First-principles data

CeNiIn2 in Cmcm; r2SCAN; total magnetic moment per atom: 0.31 Bohr magnetons per atom
monoclinic NaGeS2 in No. 10; HSE06; total magnetic moment per atom: 0.00 Bohr magnetons per atom
monoclinic MoSn4Cd6Ag12SiTe12Se12 in No. 5; r2SCAN+rVV10 (remark: the magnetic order is undecided); total magnetic moment per atom: 0.04 Bohr magnetons per atom
tetragonal GaPd2Mg in No. 139; r2SCAN; total magnetic moment per atom: 0.00 Bohr magnetons per atom
trigonal WPdMgO6 in No. 149; r2SCAN; total magnetic moment per atom: 0.00 Bohr magnetons per atom
tetragonal SnZnCuLiS4 in No. 82; r2SCAN+rVV10; total magnetic moment per atom: 0.00 Bohr magnetons per atom
ThPa2Te9 in P-1; optB86b-vdW; total magnetic moment per atom: 0.00 Bohr magnetons per atom
monoclinic Nb7Ni3O20 in No. 8; r2SCAN (remark: the magnetic order is undecided); total magnetic moment per atom: 0.00 Bohr magnetons per atom
cubic Fe3Na3Te2O12 in No. 230; r2SCAN+U (remark: the magnetic order is undecided); total magnetic moment per atom: 0.00 Bohr magnetons per atom
hexagonal Ge2MoN4 in No. 194; r2SCAN; total magnetic moment per atom: 0.00 Bohr magnetons per atom
rhombohedral Lu2Cu2O3HSeS in No. 166; r2SCAN+D4; total magnetic moment per atom: 0.00 Bohr magnetons per atom
trigonal Sc9Sb3N8 in No. 164; r2SCAN; total magnetic moment per atom: 0.00 Bohr magnetons per atom
triclinic Zr15HgPb16O48 in No. 1; HSE06; total magnetic moment per atom: 0.00 Bohr magnetons per atom
orthorhombic Be4NaP3 in No. 63; r2SCAN; total magnetic moment per atom: 0.00 Bohr magnetons per atom
trigonal ordered Cd0.8Zn0.2S in No. 156; r2SCAN+rVV10; total magnetic moment per atom: 0.00 Bohr magnetons per atom
Y2NiIr in Fm-3m; r2SCAN; total magnetic moment per atom: 0.00 Bohr magnetons per atom
orthorhombic NiCu2KO6 in No. 63; r2SCAN (remark: the magnetic order is undecided); total magnetic moment per atom: 0.30 Bohr magnetons per atom
tetragonal In2Cu9Ca in No. 127; r2SCAN; total magnetic moment per atom: 0.00 Bohr magnetons per atom
Sr4PdSe3 in Cmcm; r2SCAN+rVV10; total magnetic moment per atom: 0.00 Bohr magnetons per atom
Au5Al6O12 in Amm2; r2SCAN; total magnetic moment per atom: 0.00 Bohr magnetons per atom
V16Cd8C11 in R-3m; r2SCAN; total magnetic moment per atom: 0.00 Bohr magnetons per atom
Al7RhO12 in P-1; HSE06; total magnetic moment per atom: 0.00 Bohr magnetons per atom
orthorhombic ZnZrSi in No. 62; r2SCAN; total magnetic moment per atom: 0.00 Bohr magnetons per atom
Ti4V2O9 in P-3c1; HSE06; total magnetic moment per atom: 0.00 Bohr magnetons per atom
tetragonal IrKSb in No. 129; r2SCAN+rVV10; total magnetic moment per atom: 0.00 Bohr magnetons per atom
Ca3CoHfO6 in C2/c; r2SCAN+U+rVV10; total magnetic moment per atom: 0.00 Bohr magnetons per atom
cubic ordered Ga0.875Al0.125As in No. 216; r2SCAN+rVV10; total magnetic moment per atom: 0.00 Bohr magnetons per atom
rhombohedral Al12Ga3MoSb15P in No. 160; r2SCAN+rVV10 (remark: the magnetic order is undecided); total magnetic moment per atom: 0.09 Bohr magnetons per atom
tetragonal MnVZr2Ge2 in No. 115; r2SCAN; total magnetic moment per atom: 0.00 Bohr magnetons per atom
monoclinic Bi5LaO9 in No. 8; r2SCAN+rVV10; total magnetic moment per atom: 0.00 Bohr magnetons per atom
monoclinic V13S27 in No. 4; r2SCAN+rVV10 (remark: the magnetic order is undecided); total magnetic moment per atom: 0.47 Bohr magnetons per atom
monoclinic Hg3Cs2C22 in No. 12; r2SCAN; total magnetic moment per atom: 0.00 Bohr magnetons per atom